Simulation summary

Calculations on cubic Cs₃HTe (Pm3̄m, No. 221) with hybrid DFT (HSE06) yield a theoretical electronic band gap of 3.1 eV. With PET-OMAD-S (machine-learned potential), we obtain for GaAl2B2N5 (Imm2) a cell volume per atom of 9 A^3/atom.